OH-terminated α-cristobalite SiO<sub>2</sub>(101) with 4.9 single Si-OH groups per nm², band of the O-H stretch of OH bonded to Si (one mode per cell) at the reacting site after the step O-HfCl3* + iPrOH → O-HfCl2(OiPr)* + HCl (earlier: HfCl4 binds at O-H and loses Cl as HCl), cell covering 1.6 square nanometres; r2SCAN+rVV10 (remark: such values missed their lab check in r2SCAN+rVV10; the product may have lower forms); harmonic wavenumber 3801 cm-1; anharmonic wavenumber (Morse estimate) 3612 cm-1; harmonic wavenumber with D in place of H 2769 cm-1
tetragonal Pt<sub>2</sub>Si (I4/mmm), decohesion between adjacent (110) planes, interlayer spacing 1.39 Å at the cut, Pt termination on one face and Si on the other; DFT-r2SCAN; density of broken bonds 36.1 per nm²; longitudinal elastic stiffness along the plane's normal 447 GPa
F_O in amorphous In-Ga-Zn-O (In:Ga:Zn = 2:1:1), threefold O site in the pristine host, with Ga at 1.84 Å, Zn at 1.86 Å and In at 2.14 Å; DFT-HSE06 (remark: a learned potential made the glass; not checked against measurements; one site in one model; includes a lasting rearrangement of the glass); Fermi level, counted upwards from the conduction band minimum, at which the ion takes two electrons and parts into a neutral O vacancy and a distant ion (charge +1) 0.78 eV
perovskite polymorph of GdScO<sub>3</sub>, (111)-oriented film under +2% biaxial strain, space group P21/c; DFT-PBEsol (remark: not checked against measurements); strain energy relative to the stress-free cell 28.9 meV per formula unit; mean in-plane stress (positive if tensile) 3.0 GPa
4H-SiC (P6<sub>3</sub>mc), H<sub>i</sub>-As<sub>Si</sub>, cubic-like Si lattice site (k), N↑ − N↓ = 0 at charge +2 and 1 at charge +1 (moments in μB), local-minimum but not lowest-energy structure at charge +2; HSE06 + one-dimensional multiphonon theory (remark: one charge is never the lowest (negative U); the pair isn't bound at some charges; the carrier changes its orbital on the way; one vibration describes it poorly; such values missed their lab check badly, and real capture can be far faster); direct multiphonon capture cross-section at 300 K (hole capture at charge +1) 3.5e-19 cm²; direct multiphonon capture cross-section at 150 K (hole capture at charge +1) 6e-20 cm²; direct multiphonon capture cross-section at 450 K (hole capture at charge +1) 7.8e-19 cm²; direct multiphonon capture coefficient at 300 K (hole capture at charge +1) 3.2e-12 cm³/s; activation energy of the capture cross-section near 300 K (hole capture at charge +1) 0.06 eV
(111) face of bare rhodium, ordered monolayer of the phosphonic acid C11H25O4P (R-PO(OH)2 → RPO3H* + ½ H2, R = 11-hydroxyundecyl); rev-vdW-DF2 (remark: this kind of calculation missed its lab check); packing density with the lowest energy per molecule (out of 3.22, 4.02 and 4.6) 4.02 molecules/nm²
reconstructed clean monoclinic HfO<sub>2</sub>(001) in which each replaced O then gave way to 2 Br, at 0.9 per nm², recoil ejection of Br from the surface, single trajectory, topmost Br bonded to 1 surface Hf atom and given 6.005 eV of kinetic energy along the outward normal, 1.06 nm² supercell, T = 0 K; r2SCAN molecular dynamics (remark: the fragment may still share charge with the slab where its flight was stopped); force pulling the Br back (at 14.9 fs) 1.96 eV/Å; force pulling the Br back (at 30.66 fs) 2.02 eV/Å; force pulling the Br back (at 45.26 fs) 1.76 eV/Å; force pulling the Br back (at 63.26 fs) 1.42 eV/Å; force pulling the Br back (at 84.26 fs) 1.12 eV/Å; force pulling the Br back (at 111.26 fs) 0.73 eV/Å
orthorhombic TiSi<sub>2</sub> (Cmcm), In in solid solution, Δμ<sub>i</sub> ≤ 0 and vacancy E<sub>f</sub> ≥ 0 as the only bounds on the rich limits, no limits from other compounds; DFT-r2SCAN (remark: not checked against measurements; a lower, disordered structure isn't counted; this route is in doubt); equilibrium activation energy of diffusion as an interstitial, from its most stable site (Ti-rich) 7.27 eV; equilibrium activation energy of diffusion as an interstitial, from its most stable site (Si-rich) 6.56 eV
amorphous In-Ga mixed oxide with a molar In-to-Ga ratio of 2:1, In atom (bonded to 5 O; 3.58 Å from the defect) at interstitial H (charge -1; as a hydroxyl; nearest metals In at 2.6 Å, In at 2.6 Å, Ga at 2.8 Å, Ga at 2.9 Å and In at 2.9 Å); DFT-r2SCAN (remark: such values missed their lab check, which had only other elements; a learned potential made the glass; it may ionize in a larger cell; metals trap two of the electrons, and in HSE06 such forms are almost never as stable as charge +1; includes a lasting rearrangement of the glass; the sign means little, as η is near 1); quadrupole coupling C_Q of ¹¹⁵In -102 MHz; field-gradient asymmetry η 0.95
perovskite SrZrO3 with 6 Sn for Zr in 8 formula units, one quasi-random cell, stress-free, space group P21/m; r2SCAN+rVV10 (remark: not checked against measurements); effective coordination number of Sn 6; largest displacement of Sn from its ideal site 0.00 Å; mean bond length of Zr 2.082 Å; shortest bond of Zr 2.071 Å; effective coordination number of Zr 6; largest displacement of Zr from its ideal site 0.00 Å
In<sub>2</sub>O<sub>3</sub> in the amorphous phase, O atom (of a hydroxyl; neighbours In at 2.22 Å (which has 5 O), In at 2.30 Å (6 O), In at 2.38 Å (6 O); H at 0.980 Å; 0.98 Å from the defect) at interstitial H (charge +1; as a hydroxyl; nearest metals In at 2.4 Å, In at 2.6 Å, In at 2.7 Å, In at 2.9 Å and In at 3.0 Å); HSE06 ΔSCF on r2SCAN geometries (remark: a learned potential made the glass; without the cell's charged background, about 0.2 eV higher per unit of positive charge); core-level O 1s binding-energy shift (relative to its element's mean in the defect-free film) 1.58 eV
Ni/Al(111) (single adatom, B step, triangular microfacet); r2SCAN+rVV10 (remark: this method missed its lab check on barriers; the adatom is metastable, as it's lower once it enters or rearranges the surface); hopping barrier on the upper terrace 0.136 eV; hopping barrier along the step's foot 0.559 eV; barrier for descending the step by a hop, from its upper edge 0.540 eV; Ehrlich-Schwoebel barrier by a hop (descent saddle less terrace saddle) 0.461 eV; barrier for descending the step by exchange, from its upper edge 0.018 eV; Ehrlich-Schwoebel barrier by exchange (descent saddle less terrace saddle) -0.061 eV
6-cation-layer CeO<sub>2</sub>(111) slab (fluorite, Fm-3m) in vacuum, 1×2, bare, 1 Zr for Ce per cell (102 Å²), dopants in the cation layer just beneath the outermost one; one-shot HSE06 on r2SCAN+rVV10 orbitals and geometries (remark: not checked against measurements; the k-mesh can miss a band edge); ionisation energy (face near the dopants) 7.13 eV; ionisation energy (far face) 7.13 eV
initially bare α-Al2O3(1-102), after replacing 1.6 O per nm² by 2 Cl each, reaction O(surface) + 2 HCl(g) → 2 Cl(surface) + H2O(g), 1.22 nm² cell; HSE06//r2SCAN+rVV10 (remark: not checked against measurements; a rebuilt layer, which a real surface needn't reach); mean reaction energy (from zero up to this coverage) -1.12 eV; mean reaction energy (from 0.8 per nm² up to this coverage) -1.33 eV
hydroxylated monoclinic ZrO<sub>2</sub>(-111) surface (4.5 bridging OH/nm²), surface O atom (bonded to H and Zr, and to Hf of the adsorbate; 0.9 Å above the adsorbate-free surface's top heavy atom) beside intact adsorbed HfBr4, areal coverage of 0.75 per square nanometer; HSE06 ΔSCF on r2SCAN+rVV10 geometries (remark: its lab check passed, but had no case like this; a bond of the surface opens); core-level O 1s binding energy (from the vacuum level of the adsorbate-free surface, calibrated to one measured line) 536.51 eV; core-level O 1s binding-energy shift (relative to the substrate's own line) 1.88 eV
H-decorated P_Si near the (001) Si–SiO<sub>2</sub> interface, 7.8 Å from interface 1 on the Si side; DFT-r2SCAN (remark: one site in one model; a metastable level in HSE06; the passivant doesn't stay bonded at the defect; the same calculation in HSE06 missed its lab check); transition level above valence band of Si (+2/+1) 0.06 eV; transition level above valence band of Si (+1/0) 0.03 eV
GaAs, Vac<sub>As</sub>-C<sub>As</sub>, charge -1, spin 1/2, about C1 symmetry, nucleus: Ga with 3 As at 2.48 to 2.49 Å, with the most spin; r2SCAN on HSE06 geometries (remark: this charge is never the stable one); net spin on the atom (in its Voronoi cell) 0.388 electrons
C-substituted BP (F-43m, B-site dopant fraction 3.12%, dopant concentration 1.3×10²¹ cm⁻³), neutral dopants in a periodic supercell, undoped r2SCAN lattice parameters, without SOC; TASK on r2SCAN geometries (remark: not checked against measurements; the Fermi level is uncertain); Fermi level above the conduction band edge 0.228 eV
cubic diamond (C), Se<sub>C</sub>, M<sub>tot</sub> = 1 μ_B at q = -1, M<sub>tot</sub> = 0 μ_B at q = -2, metastable state at q = -1; DFT-HSE06 (remark: such energies were too low in their lab check); vertical photoionization energy (electron release from charge -2) 0.96 eV; vertical emission energy if radiative (hole capture at charge -2) 4.34 eV
amorphous In-Zn mixed oxide with a molar In-to-Zn ratio of 5:1, O atom (bonded to 2 In and 2 Zn at 1.94 to 2.12 Å), defect-free, melt-quenched sample 4; HSE06 on r2SCAN geometries (remark: such values missed their lab check; a learned potential made the glass); quadrupole coupling C_Q of ¹⁷O 2.52 MHz
amorphous In-Zn mixed oxide with a molar In-to-Zn ratio of 2:1, In atom (bonded to 6 O; 3.21 Å from the defect) at interstitial H (charge -1; as H on metal; nearest metals In at 1.9 Å, In at 2.0 Å, Zn at 2.9 Å, In at 3.1 Å and In at 3.1 Å); DFT-r2SCAN (remark: not checked against measurements; a learned potential made the glass; usually not the lowest form at this charge; without the cell's charged background, about 0.2 eV higher per unit of positive charge; with the core hole its sign may differ); initial-state In 1s binding-energy shift (relative to its element's mean in the defect-free film) 0.08 eV; initial-state In 1s binding-energy shift (relative to the same atom without the defect) 0.01 eV
surface reaction HCOOH(ads) → HCO(ads) + OH(ads) on N(CH<sub>3</sub>)<sub>2</sub>-covered Mo(321) (3.6 N(CH<sub>3</sub>)<sub>2</sub> per nm²), 1.11 nm² of surface per periodic cell; harmonic transition-state theory on rev-vdW-DF2 (remark: this method missed its lab check on clean surfaces' barriers; only an estimate, as no saddle converged); log10 of the forward rate constant in s⁻¹ (200 °C) 12.0; log10 of the forward rate constant in s⁻¹ (300 °C) 12.2; log10 of the forward rate constant in s⁻¹ (400 °C) 12.3; log10 of the backward rate constant in s⁻¹ (300 °C, per site at unit coverages) -3.3
CH<sub>3</sub>Cl* dissociation to CH<sub>3</sub>* + Cl* on the HfN(100) surface exposing both Hf and N; optB88-vdW//rev-vdW-DF2 (remark: not checked against measurements); reaction energy (each species adsorbed separately) -2.95 eV
amorphous Ga-Zn oxide (Ga:Zn = 1:2), O atom (neighbours Zn at 1.94 Å (which has 3 O), Ga at 1.95 Å (4 O), Zn at 2.02 Å (4 O), Zn at 2.14 Å (5 O); 3.47 Å from the defect) at an O vacancy (charge +2; the missing O was bonded to 1 Ga and 3 Zn; nearest metals Zn at 2.3 Å, Zn at 2.4 Å, Zn at 2.7 Å, Ga at 3.0 Å and Ga at 3.5 Å); r2SCAN with half a core hole (remark: such values missed their lab check; a learned potential made the glass); shift of the onset of the O K-edge absorption (relative to the same atom without the defect) -0.17 eV; shift of the centroid of the O K-edge absorption (relative to the same atom without the defect) -0.06 eV